At the r²SCAN level, orthorhombic sodium gallium telluride NaGaTe2 (#33) shows a static dielectric constant of 9.